Relaxed structures from a DFT study of these cases:
- Si on Ga's site with added H near the interface of Si3N4 on the polar faces of GaN
- Si on Ga's site near the interface of Si3N4 on the polar faces of GaN

They can include metastable forms and reference structures, such as a clean host or a free molecule. Learned potentials proposed many of the starting structures, and made any amorphous part.

A periodic cell (Ga74H21N146Si51, charge -1), relaxed in r2SCAN:
292
Lattice="11.4786 0 0 -0.4415 11.4701 0 -0.2932 -0.2245 23.9293" pbc="T T T"
H 7.215 10.296 0.014
N 10.159 1.229 0.44
N 0.031 6.622 0.542
N 9.18 4.399 0.685
N 1.688 0.429 0.83
N 6.991 1.961 0.791
N 3.838 2.71 0.841
N 0.762 3.562 0.836
N 6.131 4.975 0.765
N 2.17 8.849 0.813
N 10.537 9.628 0.764
N 4.302 11.087 0.782
N 3.06 5.769 0.856
N 8.297 7.348 0.918
N 5.261 8.072 0.884
N 7.41 10.398 0.999
Ga 8.735 2.493 1.247
Ga 0.404 1.673 1.35
Ga 10.13 7.83 1.329
Ga 9.226 10.967 1.293
Ga 6.526 0.27 1.444
Ga 5.691 3.166 1.406
Ga 10.948 4.867 1.413
Ga 4.752 6.255 1.412
Ga 1.786 7.022 1.352
Ga 0.844 10.176 1.361
Ga 3.374 0.897 1.45
Ga 2.584 4.081 1.462
Ga 7.843 5.553 1.456
Ga 6.994 8.609 1.548
Ga 3.917 9.333 1.484
N 0.358 1.733 3.325
N 8.794 2.495 3.261
N 10.966 4.82 3.329
N 1.697 7.081 3.335
N 10.102 7.831 3.289
N 0.821 10.113 3.334
N 9.217 10.931 3.27
N 6.533 0.189 3.394
N 3.478 0.939 3.399
N 5.655 3.251 3.365
N 2.574 3.996 3.402
N 7.872 5.537 3.373
N 4.816 6.31 3.381
N 3.912 9.356 3.402
N 6.998 8.605 3.45
Ga 10.53 9.637 3.928
Ga 1.685 0.44 3.972
Ga 10.092 1.227 3.974
Ga 7.012 1.986 3.962
Ga 3.903 2.725 4.028
Ga 0.806 3.501 3.99
Ga 9.21 4.256 3.975
Ga 6.1 5.019 4.022
Ga 3.026 5.8 3.983
Ga -0.046 6.589 3.994
Ga 8.343 7.323 4
Ga 2.125 8.852 4.005
Ga 7.455 10.419 3.994
Ga 5.227 8.077 4.06
Ga 4.348 11.147 4.057
N 1.694 0.443 5.941
N 10.097 1.207 5.934
N 7.009 1.971 5.927
N 0.814 3.502 5.938
N 9.215 4.257 5.92
N 3.025 5.801 5.943
N -0.057 6.565 5.935
N 8.329 7.327 5.936
N 10.528 9.628 5.872
N 7.46 10.402 5.944
N 3.905 2.731 5.974
N 6.113 5.019 5.96
N 5.224 8.092 5.992
N 2.132 8.866 5.951
N 4.354 11.145 5.997
Ga 10.099 7.854 6.522
Ga 6.573 0.192 6.616
Ga 3.455 0.949 6.62
Ga 0.385 1.722 6.605
Ga 8.766 2.473 6.585
Ga 5.678 3.227 6.602
Ga 2.582 4.017 6.599
Ga 10.979 4.774 6.579
Ga 7.885 5.532 6.561
Ga 4.787 6.293 6.609
Ga 1.716 7.081 6.593
Ga 7.002 8.62 6.583
Ga 3.888 9.364 6.628
Ga 0.8 10.135 6.566
Ga 9.226 10.89 6.565
N 8.778 2.451 8.526
N 5.678 3.216 8.547
N 2.588 4.019 8.548
N 10.985 4.794 8.521
N 7.897 5.547 8.491
N 4.795 6.289 8.548
N 1.717 7.097 8.53
N 10.125 7.965 8.461
N 6.996 8.628 8.519
N 0.678 10.098 8.538
N 9.329 10.793 8.529
N 6.595 0.162 8.572
N 3.449 0.932 8.565
N 0.4 1.726 8.557
N 3.853 9.357 8.564
Ga 9.213 4.265 9.144
Ga -0.047 6.598 9.128
Ga 8.325 7.347 9.111
Si 10.535 9.593 9.094
Ga 10.124 1.189 9.203
Ga 7.011 1.956 9.215
Ga 3.895 2.732 9.222
Ga 0.84 3.516 9.232
Ga 6.132 5.007 9.166
Ga 3.015 5.804 9.211
Ga 5.222 8.091 9.164
Ga 4.344 11.129 9.206
Ga 1.688 0.427 9.27
Ga 2.085 8.871 9.281
Ga 7.505 10.374 9.261
N 10.53 9.515 10.783
N -0.052 6.595 11.033
N 8.317 7.336 11.011
N 10.113 1.237 11.107
N 9.2 4.304 11.062
N 6.135 4.979 11.108
N 3.006 5.831 11.149
N 5.238 8.073 11.09
N 4.326 11.097 11.133
N 1.732 0.457 11.199
N 7.012 1.952 11.171
N 3.9 2.76 11.166
N 0.85 3.551 11.201
N 2.073 8.907 11.224
N 7.548 10.405 11.206
Ga 10.085 7.869 11.635
Ga 8.809 2.504 11.736
Ga 10.967 4.848 11.651
Ga 7.87 5.598 11.718
Ga 4.804 6.269 11.709
Ga 7.021 8.617 11.707
Ga 6.558 0.127 11.764
Ga 3.492 0.947 11.848
Ga 0.384 1.728 11.833
Ga 5.674 3.204 11.776
Ga 1.661 7.101 11.82
Ga 3.884 9.3 11.775
Ga 2.608 4.068 11.916
Ga 9.534 10.896 11.959
Ga 0.654 10.225 12.108
H 3.722 1.123 13.434
H 0.312 1.702 13.374
N 6.093 0.032 13.586
N 8.931 2.944 13.589
N 10.798 5.201 13.581
N 8.09 5.781 13.632
N 5.016 6.1 13.604
N 10.004 7.824 13.558
N 6.984 8.273 13.589
N 1.41 7.133 13.749
N 2.941 4.276 13.8
N 4.072 8.667 13.765
N 5.555 3.149 13.851
H -0.01 4.544 14.011
N 8.953 0.083 14.136
H 6.528 3.383 14.084
Si 9.152 4.572 14.085
Si 8.414 7.435 14.123
H 4.269 9.608 14.142
N 1.656 9.818 14.07
Si -0.216 6.853 14.24
Si 5.503 7.607 14.198
Si 4.549 4.651 14.351
H 0.431 2.686 14.453
Si 2.397 8.337 14.519
H 9.284 11.006 14.543
Si 5.554 1.353 14.597
Si 6.924 11.236 14.701
Si 8.788 1.735 14.8
N 0.544 3.413 15.171
Si 2.168 3.906 15.27
Si 0.898 10.594 15.293
N 7.169 1.448 15.359
N 1.49 0.813 15.535
N 10.674 10.63 15.734
N 9.211 4.351 15.757
N 8.482 7.889 15.84
N 4.617 0.445 15.932
N 3.359 2.73 15.855
N 5.701 7.638 15.917
N 10.077 1.862 15.985
N -0.388 6.809 16.006
N 6.54 10.174 15.954
N 4.702 4.823 16.09
Si 10.614 3.475 16.192
N 2.81 8.014 16.213
Si -0.129 0.8 16.304
Si 2.994 1.17 16.296
H 9.053 5.148 16.358
N 1.952 5.255 16.406
Si 7.038 8.596 16.436
Si 9.808 7.606 16.893
Si 4.386 7.916 16.921
Si 5.236 10.856 16.937
Si 4.529 3.332 16.988
N 1.307 10.054 16.963
H 6.391 2.043 17.057
Si 0.5 5.767 17.148
Si 3.449 5.392 17.206
Si -0.346 10.205 17.344
N 11.073 4.228 17.63
Si 2.515 9.152 17.626
N 4.25 9.557 17.572
N 5.683 2.353 17.736
H 6.807 6.043 17.841
N 2.581 1.356 17.949
N -0.145 0.322 18.044
N 10.312 8.915 17.967
N 9.394 6.449 18.086
N 4.083 6.679 18.12
N 6.852 0.113 18.188
N 3.491 4 18.208
N 7.097 8.758 18.158
H 2.017 0.621 18.348
H 8.764 2.141 18.631
N 0.608 6.748 18.597
Si 7.928 5.994 18.791
Si 2.661 2.734 18.945
Si 7.371 10.353 18.885
Si 10.063 3.889 19.061
Si 5.921 1.269 19.154
N 9.636 2.209 19.153
N 8.353 4.429 19.338
Si 10.355 0.684 19.437
Si 10.564 6.516 19.368
N 2.114 8.835 19.367
N 8.973 10.667 19.528
Si 6.501 8.119 19.72
Si 10.108 9.293 19.662
Si 4.277 6.268 19.835
N 4.974 -0.064 19.963
N 1.28 3.024 19.972
Si 1.605 7.26 19.955
N 10.921 4.985 20.089
N 3.786 2.31 20.151
N 5.428 4.897 20.184
N 2.563 5.851 20.287
N 7.497 6.855 20.252
N 9.9 7.764 20.332
N 4.896 7.915 20.289
N 6.634 9.747 20.322
N 6.393 2.47 20.377
Si 7.111 4.036 20.435
N 2.139 0.309 20.526
Si 1.118 4.651 20.616
N -0.03 9.88 20.626
Si 1.717 10.054 20.601
Si 3.771 0.743 20.801
Si 4.892 3.362 20.764
Si 4.78 9.731 20.808
Si 1.127 1.592 21.059
H -0.386 10.699 21.134
N 10.987 0.93 21.152
Si 8.69 7.366 21.473
H 0.167 8.229 21.537
N 0.705 7.363 21.58
N 3.139 9.867 21.694
Si 7.26 10.09 21.917
N 8.361 0.282 22.153
N 7.363 4.296 22.177
N 0.771 4.825 22.328
N 8.203 8.741 22.327
N 4.518 3.634 22.425
N 9.541 6.022 22.372
N 5.532 10.145 22.412
H 7.56 0.818 22.51
N 4.078 0.935 22.48
Si 9.802 1.256 22.499
N 1.675 2.297 22.543
N 10.119 3.032 22.524
H 5.499 6.119 22.573
Si -0.168 6.231 22.649
Si 8.967 4.391 22.837
Si 5.788 4.718 22.944
Si 3.427 2.402 23.047
Si 0.38 3.347 23.043
Si 4.051 10.823 22.96
H 1.943 8.619 23.721
H 10.168 9.384 23.672
H 7.945 7.274 23.836
H 5.004 7.899 23.793

A periodic cell (Ga74H21N146Si51, net moment 1 μB), relaxed in r2SCAN:
292
Lattice="11.4786 0 0 -0.4415 11.4701 0 -0.2932 -0.2245 23.9293" pbc="T T T"
H 7.246 10.284 0.019
N 10.161 1.231 0.442
N 0.032 6.626 0.544
N 9.182 4.402 0.687
N 1.689 0.431 0.84
N 6.995 1.962 0.799
N 3.84 2.712 0.84
N 0.762 3.565 0.838
N 6.133 4.977 0.766
N 2.172 8.851 0.823
N 10.541 9.631 0.775
N 4.303 11.089 0.78
N 3.06 5.772 0.867
N 8.303 7.351 0.926
N 5.268 8.075 0.893
N 7.418 10.397 1.007
Ga 8.741 2.495 1.247
Ga 10.135 7.833 1.337
Ga 9.233 10.97 1.303
Ga 6.531 0.267 1.441
Ga 0.404 1.676 1.352
Ga 5.693 3.167 1.405
Ga 10.95 4.872 1.416
Ga 4.756 6.257 1.412
Ga 1.785 7.024 1.357
Ga 0.847 10.178 1.371
Ga 3.377 0.899 1.451
Ga 2.584 4.081 1.463
Ga 7.846 5.555 1.459
Ga 3.921 9.335 1.485
Ga 7.001 8.61 1.559
N 0.361 1.732 3.335
N 8.803 2.493 3.268
N 10.972 4.823 3.338
N 1.699 7.081 3.348
N 10.11 7.834 3.301
N 0.824 10.114 3.348
N 9.225 10.93 3.285
N 6.542 0.186 3.398
N 3.482 0.939 3.403
N 5.66 3.251 3.367
N 2.577 3.993 3.406
N 7.88 5.54 3.381
N 4.822 6.308 3.383
N 3.917 9.356 3.407
N 7.009 8.605 3.465
Ga 10.537 9.636 3.943
Ga 1.69 0.441 3.975
Ga 10.098 1.225 3.986
Ga 7.018 1.986 3.955
Ga 3.908 2.725 4.026
Ga 0.809 3.501 3.992
Ga 9.216 4.255 3.978
Ga 6.107 5.019 4.019
Ga 3.032 5.797 3.977
Ga -0.045 6.592 4.007
Ga 8.357 7.324 4.011
Ga 2.13 8.852 4.01
Ga 7.466 10.42 4.002
Ga 5.234 8.074 4.055
Ga 4.354 11.148 4.052
N 7.018 1.972 5.927
N 0.818 3.498 5.948
N 9.224 4.254 5.929
N 3.033 5.792 5.942
N 10.539 9.628 5.899
N 1.699 0.44 5.955
N 10.104 1.199 5.958
N 3.912 2.727 5.978
N 6.125 5.018 5.962
N -0.058 6.569 5.959
N 8.353 7.329 5.958
N 5.235 8.085 5.99
N 2.139 8.863 5.964
N 7.476 10.402 5.962
N 4.361 11.146 5.997
Ga 6.578 0.195 6.603
Ga 3.46 0.947 6.618
Ga 0.392 1.72 6.614
Ga 8.773 2.471 6.585
Ga 5.685 3.227 6.595
Ga 2.587 4.01 6.596
Ga 10.986 4.772 6.585
Ga 7.896 5.532 6.561
Ga 4.795 6.287 6.598
Ga 1.725 7.07 6.585
Ga 10.114 7.867 6.565
Ga 7.011 8.614 6.574
Ga 3.904 9.362 6.61
Ga 0.811 10.133 6.578
Ga 9.242 10.883 6.593
N 8.784 2.449 8.533
N 5.683 3.215 8.545
N 10.995 4.789 8.533
N 7.91 5.552 8.498
N 4.803 6.277 8.542
N 1.73 7.075 8.524
N 10.152 7.996 8.54
N 7.008 8.618 8.514
N 3.881 9.35 8.549
N 6.594 0.167 8.562
N 3.45 0.927 8.573
N 0.404 1.715 8.58
N 2.589 4.003 8.551
N 0.706 10.093 8.576
N 9.352 10.779 8.591
Ga 9.22 4.265 9.142
Ga -0.031 6.588 9.138
Ga 8.339 7.349 9.115
Ga 5.238 8.073 9.144
Ga 10.122 1.193 9.212
Ga 7.013 1.957 9.207
Ga 3.904 2.727 9.218
Ga 0.844 3.505 9.242
Ga 6.143 5.003 9.16
Ga 3.03 5.782 9.199
Ga 2.131 8.837 9.23
Si 10.583 9.616 9.184
Ga 7.485 10.368 9.223
Ga 4.348 11.124 9.192
Ga 1.699 0.424 9.276
N 10.642 9.588 10.939
N -0.042 6.588 11.043
N 8.347 7.355 11.017
N 10.081 1.224 11.124
N 9.204 4.309 11.061
N 6.148 4.973 11.106
N 3.019 5.789 11.138
N 5.26 8.043 11.072
N 4.307 11.086 11.123
N 1.717 0.404 11.236
N 7.005 1.951 11.166
N 3.899 2.738 11.166
N 0.841 3.51 11.225
N 2.162 8.822 11.173
N 7.476 10.395 11.167
Ga 8.79 2.524 11.735
Ga 10.968 4.835 11.659
Ga 7.879 5.606 11.716
Ga 4.81 6.248 11.703
Ga 10.106 7.867 11.668
Ga 7.019 8.595 11.701
Ga 6.517 0.144 11.754
Ga 5.671 3.204 11.777
Ga 1.686 7.035 11.813
Ga 3.944 9.277 11.755
Ga 3.491 0.941 11.862
Ga 0.356 1.69 11.854
Ga 2.609 4.037 11.921
Ga 9.273 10.918 11.912
Ga 0.898 10.087 11.966
H 3.682 1.107 13.44
H 0.262 1.575 13.393
N 6.08 0.047 13.579
N 8.918 2.958 13.584
N 10.791 5.203 13.583
N 8.088 5.796 13.627
N 5.004 6.11 13.599
N 10.007 7.838 13.575
N 6.976 8.284 13.583
N 1.405 7.126 13.728
N 4.055 8.692 13.741
N 5.549 3.154 13.85
N 2.936 4.28 13.795
N 1.54 9.812 13.949
H -0.021 4.544 14.018
N 8.943 0.09 14.099
H 6.522 3.389 14.082
Si 9.142 4.584 14.088
Si 8.407 7.447 14.127
H 4.261 9.629 14.124
Si -0.221 6.848 14.245
Si 5.493 7.616 14.192
Si 4.542 4.658 14.351
H 0.426 2.671 14.457
Si 2.374 8.345 14.475
H 9.267 11.02 14.534
Si 5.553 1.366 14.606
Si 6.913 11.241 14.692
Si 8.78 1.748 14.791
N 0.536 3.41 15.158
Si 0.862 10.606 15.239
Si 2.161 3.908 15.264
N 7.17 1.449 15.354
N 1.488 0.813 15.51
N 10.648 10.65 15.695
N 3.353 2.734 15.847
N 9.201 4.355 15.757
N 8.47 7.893 15.837
N 4.61 0.45 15.921
N 5.688 7.65 15.905
N 6.536 10.181 15.944
N 10.07 1.867 15.969
N -0.395 6.808 16
N 4.694 4.829 16.085
Si 10.606 3.48 16.188
N 2.797 8.046 16.163
Si -0.134 0.811 16.294
Si 2.986 1.175 16.288
H 9.04 5.146 16.366
N 1.943 5.263 16.39
Si 7.028 8.602 16.435
Si 9.797 7.603 16.89
Si 4.366 7.928 16.9
N 1.282 10.035 16.888
Si 5.231 10.864 16.935
Si 4.52 3.338 16.985
H 6.391 2.056 17.061
Si 0.493 5.768 17.145
Si 3.435 5.395 17.198
Si -0.366 10.204 17.305
N 11.07 4.231 17.622
Si 2.495 9.167 17.599
N 4.23 9.568 17.55
N 5.671 2.358 17.731
H 6.799 6.047 17.837
N 2.562 1.361 17.936
N 10.301 8.921 17.947
N -0.149 0.317 18.02
N 9.386 6.448 18.079
N 4.053 6.697 18.099
N 6.84 0.119 18.181
N 3.477 4.006 18.198
N 7.085 8.766 18.152
H 1.997 0.63 18.341
H 8.756 2.144 18.633
N 0.597 6.756 18.585
Si 7.919 5.996 18.79
Si 2.653 2.737 18.941
Si 7.363 10.361 18.881
N 9.638 2.211 19.136
Si 10.059 3.893 19.058
Si 5.908 1.276 19.153
N 8.349 4.431 19.334
N 2.093 8.853 19.339
Si 10.354 0.687 19.426
Si 10.557 6.52 19.364
N 8.968 10.674 19.512
Si 10.103 9.3 19.648
Si 6.495 8.125 19.716
Si 4.267 6.278 19.822
Si 1.595 7.272 19.942
N 4.967 -0.061 19.956
N 1.279 3.031 19.971
N 3.79 2.31 20.134
N 10.918 4.99 20.082
N 5.419 4.904 20.17
N 7.491 6.861 20.248
N 2.555 5.863 20.274
N 9.892 7.772 20.319
N 4.887 7.923 20.272
N 6.631 9.753 20.318
N 6.389 2.476 20.372
Si 7.108 4.04 20.433
N 2.133 0.32 20.515
Si 1.114 4.659 20.614
N -0.037 9.889 20.61
Si 1.708 10.065 20.588
Si 3.765 0.745 20.797
Si 4.886 3.37 20.756
Si 4.773 9.736 20.802
N 10.981 0.936 21.143
Si 1.122 1.6 21.058
H -0.397 10.702 21.126
Si 8.686 7.373 21.47
H 0.156 8.235 21.527
N 0.697 7.371 21.568
N 3.13 9.873 21.68
Si 7.253 10.095 21.915
N 8.356 0.286 22.151
N 7.36 4.301 22.175
N 0.769 4.831 22.325
N 8.198 8.747 22.324
N 4.514 3.638 22.419
N 9.539 6.029 22.369
N 5.524 10.145 22.406
H 7.556 0.825 22.502
N 4.072 0.938 22.476
Si 9.798 1.259 22.497
N 1.671 2.301 22.542
N 10.117 3.035 22.523
H 5.494 6.121 22.571
Si -0.169 6.239 22.647
Si 8.965 4.397 22.836
Si 5.785 4.722 22.943
Si 3.425 2.405 23.046
Si 0.378 3.353 23.044
Si 4.045 10.825 22.956
H 1.94 8.622 23.73
H 10.174 9.389 23.683
H 7.951 7.278 23.844
H 5.016 7.904 23.802

A periodic cell (Ga74H21N146Si51, charge +1), relaxed in r2SCAN:
292
Lattice="11.4786 0 0 -0.4415 11.4701 0 -0.2932 -0.2245 23.9293" pbc="T T T"
H 7.238 10.295 0.029
N 10.16 1.234 0.449
N 0.033 6.631 0.548
N 9.184 4.407 0.692
N 6.994 1.967 0.811
N 3.839 2.715 0.844
N 0.762 3.568 0.842
N 6.132 4.983 0.769
N 2.167 8.858 0.837
N 10.538 9.637 0.788
N 4.303 11.093 0.786
N 1.685 0.436 0.854
N 3.056 5.779 0.88
N 8.302 7.357 0.933
N 5.266 8.081 0.904
N 7.416 10.403 1.017
Ga 8.741 2.501 1.249
Ga 10.134 7.838 1.343
Ga 9.23 10.976 1.311
Ga 6.528 0.273 1.449
Ga 0.401 1.682 1.36
Ga 5.691 3.174 1.409
Ga 10.951 4.878 1.421
Ga 4.754 6.263 1.415
Ga 1.781 7.031 1.368
Ga 0.841 10.184 1.383
Ga 3.374 0.904 1.456
Ga 2.583 4.085 1.466
Ga 7.846 5.561 1.463
Ga 3.916 9.341 1.495
Ga 7 8.615 1.568
N 0.354 1.741 3.348
N 8.798 2.503 3.278
N 10.967 4.835 3.347
N 10.104 7.846 3.314
N 9.218 10.939 3.3
N 6.534 0.194 3.409
N 3.472 0.947 3.413
N 5.653 3.26 3.374
N 2.569 4.001 3.413
N 7.876 5.551 3.389
N 4.815 6.317 3.39
N 1.689 7.091 3.364
N 3.906 9.364 3.419
N 0.814 10.123 3.365
N 7.004 8.613 3.478
Ga 1.68 0.45 3.985
Ga 10.09 1.235 3.993
Ga 7.012 1.997 3.955
Ga 3.9 2.734 4.028
Ga 0.802 3.511 3.997
Ga 9.211 4.266 3.982
Ga 6.101 5.029 4.02
Ga 3.024 5.806 3.978
Ga -0.055 6.604 4.019
Ga 8.353 7.334 4.02
Ga 2.119 8.864 4.022
Ga 10.528 9.646 3.956
Ga 7.458 10.429 4.008
Ga 5.226 8.082 4.057
Ga 4.344 11.158 4.056
N 7.007 1.985 5.934
N 9.215 4.269 5.939
N 3.019 5.804 5.949
N 10.525 9.644 5.924
N 1.682 0.448 5.977
N 10.093 1.211 5.974
N 3.899 2.738 5.984
N 0.806 3.512 5.958
N 6.115 5.031 5.967
N -0.075 6.59 5.982
N 8.35 7.346 5.977
N 5.221 8.096 5.996
N 2.119 8.88 5.985
N 7.464 10.414 5.976
N 4.345 11.158 6.005
Ga 6.561 0.209 6.597
Ga 3.446 0.961 6.62
Ga 0.38 1.736 6.621
Ga 8.761 2.487 6.584
Ga 5.672 3.24 6.591
Ga 2.576 4.022 6.598
Ga 10.976 4.788 6.589
Ga 7.885 5.547 6.562
Ga 4.782 6.296 6.597
Ga 1.714 7.081 6.59
Ga 10.104 7.892 6.597
Ga 6.996 8.622 6.572
Ga 3.89 9.373 6.609
Ga 0.79 10.146 6.606
Ga 9.227 10.899 6.601
N 8.77 2.47 8.542
N 5.668 3.228 8.545
N 10.986 4.812 8.544
N 7.896 5.572 8.502
N 4.788 6.284 8.545
N 1.716 7.087 8.533
N 6.987 8.624 8.518
N 6.569 0.182 8.563
N 3.428 0.942 8.581
N 0.389 1.733 8.597
N 2.576 4.013 8.559
N 10.139 8.043 8.607
N 3.862 9.359 8.552
N 0.668 10.108 8.642
N 9.32 10.807 8.624
Ga 9.208 4.291 9.131
Ga -0.043 6.61 9.146
Ga 8.322 7.364 9.125
Ga 5.216 8.079 9.139
Ga 10.106 1.22 9.205
Ga 6.994 1.973 9.194
Ga 3.892 2.74 9.219
Ga 0.833 3.524 9.247
Ga 6.13 5.014 9.159
Ga 3.017 5.792 9.2
Ga 2.117 8.845 9.23
Ga 7.446 10.375 9.196
Ga 4.321 11.135 9.182
Ga 1.685 0.444 9.292
Si 10.539 9.67 9.256
N 9.198 4.334 11.05
N 8.336 7.367 11.028
N 10.064 1.236 11.135
N 6.14 4.977 11.108
N 3.006 5.794 11.142
N -0.056 6.624 11.053
N 5.24 8.041 11.07
N 10.539 9.712 11.093
N 4.274 11.088 11.113
N 6.994 1.956 11.157
N 3.892 2.745 11.17
N 0.827 3.52 11.242
N 2.148 8.821 11.173
N 7.419 10.386 11.152
N 1.703 0.416 11.258
Ga 6.467 0.157 11.721
Ga 8.77 2.564 11.703
Ga 10.959 4.858 11.661
Ga 7.867 5.614 11.719
Ga 4.797 6.245 11.708
Ga 10.087 7.878 11.695
Ga 6.989 8.577 11.702
Ga 5.663 3.209 11.78
Ga 1.68 7.037 11.821
Ga 3.937 9.279 11.757
Ga 9.108 10.999 11.835
Ga 3.481 0.956 11.873
Ga 0.35 1.711 11.864
Ga 2.607 4.045 11.931
Ga 0.952 10.097 11.986
H 3.688 1.088 13.442
H 0.211 1.502 13.395
N 8.955 2.956 13.546
N 6.106 0.002 13.55
N 10.794 5.213 13.583
N 8.095 5.79 13.627
N 5.02 6.101 13.599
N 10.005 7.854 13.592
N 6.983 8.289 13.585
N 1.405 7.125 13.732
N 4.059 8.684 13.737
N 2.957 4.277 13.796
N 9.04 -0.02 13.909
N 5.584 3.126 13.868
N 1.547 9.809 13.936
H -0.011 4.555 14.013
H 6.557 3.38 14.081
Si 9.155 4.58 14.084
Si 8.408 7.437 14.138
H 4.265 9.619 14.125
Si 5.498 7.609 14.196
Si -0.218 6.852 14.255
H 0.452 2.662 14.45
Si 4.561 4.648 14.36
Si 2.383 8.335 14.478
H 9.337 10.958 14.469
Si 5.629 1.331 14.597
Si 6.972 11.162 14.611
Si 8.854 1.712 14.704
N 0.553 3.409 15.141
Si 0.892 10.599 15.242
N 7.282 1.364 15.277
Si 2.179 3.907 15.267
N 1.527 0.804 15.498
N 9.205 4.327 15.747
N 10.67 10.646 15.671
N 3.371 2.739 15.845
N 8.478 7.869 15.843
N 4.668 0.463 15.902
N 10.11 1.836 15.899
N 5.699 7.648 15.903
N 6.597 10.171 15.923
N -0.388 6.798 16.002
N 4.714 4.832 16.087
Si 10.619 3.461 16.171
N 2.809 8.043 16.16
Si -0.095 0.804 16.283
Si 3.026 1.177 16.277
H 9.043 5.113 16.364
N 1.956 5.259 16.39
Si 7.045 8.586 16.442
Si 9.807 7.587 16.896
Si 4.379 7.926 16.899
N 1.29 10.021 16.879
Si 5.28 10.863 16.921
Si 4.541 3.34 16.983
H 6.439 2.071 17.078
Si 0.503 5.756 17.147
Si 3.449 5.393 17.203
Si -0.361 10.195 17.293
N 4.251 9.577 17.523
N 11.079 4.211 17.609
Si 2.513 9.168 17.599
N 5.7 2.362 17.723
H 6.812 6.042 17.838
N 2.598 1.349 17.924
N 10.305 8.915 17.937
N -0.137 0.313 18
N 9.399 6.433 18.082
N 4.065 6.698 18.099
N 6.857 0.118 18.173
N 3.496 4 18.196
N 7.092 8.764 18.152
H 2.06 0.605 18.342
N 0.607 6.75 18.581
H 8.741 2.138 18.667
Si 7.929 5.987 18.795
Si 2.675 2.727 18.937
Si 7.377 10.358 18.883
N 9.652 2.204 19.114
Si 10.067 3.885 19.051
Si 5.916 1.272 19.156
N 8.36 4.423 19.337
N 2.11 8.851 19.332
Si 10.368 0.682 19.418
Si 10.569 6.51 19.369
N 8.984 10.671 19.502
Si 10.114 9.294 19.644
Si 6.507 8.122 19.721
Si 4.28 6.275 19.826
Si 1.608 7.268 19.939
N 4.982 -0.07 19.955
N 1.303 3.025 19.967
N 3.82 2.295 20.119
N 10.934 4.977 20.074
N 5.431 4.899 20.17
N 7.503 6.857 20.249
N 2.567 5.859 20.27
N 9.902 7.768 20.316
N 4.898 7.921 20.272
N 6.646 9.751 20.32
N 6.406 2.471 20.373
Si 7.12 4.036 20.439
N 2.146 0.318 20.509
Si 1.13 4.652 20.613
N -0.024 9.887 20.598
Si 1.721 10.063 20.584
Si 3.78 0.737 20.799
Si 4.9 3.365 20.759
Si 4.785 9.732 20.806
N 10.992 0.935 21.136
Si 1.133 1.596 21.056
H -0.385 10.698 21.116
Si 8.698 7.37 21.472
H 0.166 8.231 21.521
N 0.707 7.367 21.562
N 3.14 9.873 21.679
Si 7.265 10.091 21.92
N 8.367 0.283 22.149
N 7.366 4.302 22.179
N 0.778 4.828 22.325
N 8.21 8.743 22.327
N 4.519 3.635 22.418
N 9.551 6.026 22.367
N 5.534 10.143 22.41
H 7.563 0.827 22.486
N 4.08 0.937 22.477
Si 9.806 1.259 22.496
N 1.677 2.298 22.543
N 10.122 3.034 22.526
H 5.495 6.122 22.571
Si -0.159 6.237 22.648
Si 8.971 4.397 22.84
Si 5.788 4.724 22.945
Si 3.43 2.404 23.049
Si 0.383 3.352 23.045
Si 4.053 10.824 22.961
H 1.933 8.629 23.743
H 10.172 9.395 23.695
H 5.015 7.914 23.813
H 7.951 7.288 23.851
